First-principles data

[rev-vdW-DF2] O at a subsurface interstitial site of Si-terminated NbSi₂(101̄2), weakest-bound O at 9.8 atoms/nm² (10/cell), most stable subsurface site at depth ≤ 2.15 Å, others still adsorbed (remark: the layer reconstructs the surface, and other reconstructions may be lower; metastable, as a structure with another adatom moved lies lower): magnitude of the largest host-atom displacement from all O in the simulation cell = 1.44 Å, elastic energy stored in the cell's host lattice by all its oxygen atoms = 5.34 eV
[rev-vdW-DF2] transition state for N diffusion into Si-terminated PtSi(011), axes b < a < c, 1.3 N atoms/nm², between its most stable site up to 2.37 Å deep and that 2.37 to 4.73 Å deep: greatest distance moved by a host atom = 0.38 Å, host-lattice strain energy = 1.29 eV
[rev-vdW-DF2] transition state of N penetration into the stepped Ir(211) surface, N overlayer of 9.6 nm⁻² (7/cell), least-bound adatom between its lowest-energy sites at depth ≤ 2.15 Å and at 2.15–4.3 Å, the rest remaining on the surface: magnitude of the largest host-atom displacement from all N in the simulation cell = 1.67 Å, elastic energy stored in the cell's host lattice by all its nitrogen atoms = 6.68 eV
[rev-vdW-DF2] transition state for Cl diffusion into Sc-terminated ScSi(010), axes c < a < b, 1.7 Cl atoms/nm², between its most stable site on the surface and that 2.15 to 4.3 Å deep (remark: the saddle leads to a state with a displaced host atom): greatest distance moved by a host atom = 1.97 Å, host-lattice strain energy = 4.35 eV
[rev-vdW-DF2] O_ad on TiSi(210) (mixed Si/Ti termination), axes b < c < a, the most weakly bound atom of an adsorbed layer of 5.1 O atoms/nm² (5 per cell), with the others left on the surface, most stable site: magnitude of the largest host-atom displacement from all O in the simulation cell = 0.56 Å, elastic energy stored in the cell's host lattice by all its oxygen atoms = 1.81 eV
[rev-vdW-DF2] saddle point for O migration into the Pd(111) surface, O overlayer of 10.1 nm⁻² (6/cell), least-bound adatom between its lowest-energy sites at depth ≤ 2.15 Å and at 2.15–4.3 Å, the rest remaining on the surface (remark: the saddle leads to a state with another adatom moved): magnitude of the largest host-atom displacement from all O in the simulation cell = 1.41 Å, elastic energy stored in the cell's host lattice by all its oxygen atoms = 3.93 eV
[rev-vdW-DF2] transition state of Si penetration into the stepped Mo(321) surface, θ = 1.8 Si atoms nm⁻², between the preferred surface site and the preferred subsurface site 2.15–4.3 Å deep (remark: a whole plane shifted sideways, so it may depend on the slab's size; the saddle leads to a state with a displaced host atom): greatest distance moved by a host atom = 0.68 Å, host-lattice strain energy = 4.86 eV
[rev-vdW-DF2] TS for H hopping inward at Ni(111) in its ferromagnetic state, 10.5 at./nm² of adsorbed H (5 per simulation cell), path linking the weakest-bound atom's most stable surface and subsurface (to 2.15 Å depth) sites, others as surface spectators: magnitude of the largest host-atom displacement from all H in the simulation cell = 0.18 Å, elastic energy stored in the cell's host lattice by all its hydrogen atoms = 0.29 eV
[rev-vdW-DF2] transition state for diffusion of C into the Ni-terminated δ-Ni2Si(100) surface, axes b < a < c, 1.9 C atoms/nm², between its most stable site up to 2.15 Å deep and that 2.15 to 4.3 Å deep (remark: the saddle leads to a state with a displaced host atom): greatest distance moved by a host atom = 1.96 Å, host-lattice strain energy = 2.03 eV
[rev-vdW-DF2] H occupying an interstitial site under the Si-terminated (101̄1) surface of hex-MoSi₂, weakest-bound H at 9.8 atoms/nm² (7/cell), most stable subsurface site at depth ≤ 2.15 Å, others still adsorbed: magnitude of the largest host-atom displacement from all H in the simulation cell = 0.41 Å, elastic energy stored in the cell's host lattice by all its hydrogen atoms = 1.33 eV
[rev-vdW-DF2] transition state of O penetration into the stepped Rh(211) surface, 1.4 O/nm², most stable subsurface site at depth ≤ 2.15 Å ↔ most stable site at depth 2.15–4.3 Å: greatest distance moved by a host atom = 0.37 Å, host-lattice strain energy = 1.88 eV
[rev-vdW-DF2] transition state of fluorine in-diffusion at the Si–Ti-terminated Ti₅Si₃(0001) surface, F overlayer of 4.2 nm⁻² (2/cell), least-bound adatom between its lowest-energy sites at depth ≤ 2.15 Å and at 2.15–4.3 Å, the rest remaining on the surface: magnitude of the largest host-atom displacement from all F in the simulation cell = 0.19 Å, elastic energy stored in the cell's host lattice by all its fluorine atoms = 0.61 eV
[rev-vdW-DF2] saddle point for H migration into the Pt(111) surface, 10.6 at./nm² of adsorbed H (5 per simulation cell), path linking the weakest-bound atom's most stable surface and subsurface (to 2.15 Å depth) sites, others as surface spectators: magnitude of the largest host-atom displacement from all H in the simulation cell = 0.45 Å, elastic energy stored in the cell's host lattice by all its hydrogen atoms = 0.56 eV
[rev-vdW-DF2] atomic O on the ferromagnetic Co(0001) surface, the most weakly bound atom of an adsorbed layer of 4.2 O atoms/nm² (2 per cell), with the others left on the surface, most stable site: magnitude of the largest host-atom displacement from all O in the simulation cell = 0.06 Å, elastic energy stored in the cell's host lattice by all its oxygen atoms = 0.12 eV
[rev-vdW-DF2] N absorbed interstitially just under the Al-terminated (001) surface of CuAl₂ (θ phase), N coverage 9.6 atoms/nm² (7 per cell), most weakly bound atom at its most stable site 2.15–5 Å below the surface, the rest staying adsorbed (remark: the layer reconstructs the surface, and other reconstructions may be lower; a whole plane shifted sideways, so it may depend on the slab's size; metastable, as a structure with another adatom moved lies lower): magnitude of the largest host-atom displacement from all N in the simulation cell = 1.40 Å, elastic energy stored in the cell's host lattice by all its nitrogen atoms = 3.36 eV
[rev-vdW-DF2] subsurface interstitial O under the Si/Ti-terminated C54-TiSi2(131) surface, axes a < b < c, the most weakly bound atom of an adsorbed layer of 5.4 O atoms/nm² (4 per cell), with the others left on the surface, most stable site up to 2.15 Å deep (remark: metastable, as a structure with another adatom moved lies lower): magnitude of the largest host-atom displacement from all O in the simulation cell = 0.88 Å, elastic energy stored in the cell's host lattice by all its oxygen atoms = 1.70 eV
[rev-vdW-DF2] interstitial F atom beneath the Ti(0001) surface, 1.9 fluorine atoms per nm², in the most stable of the sites lying 2.15 to 4.3 Å under the surface (remark: magnetic, but relaxed without spin): greatest distance moved by a host atom = 0.19 Å, host-lattice strain energy = 0.26 eV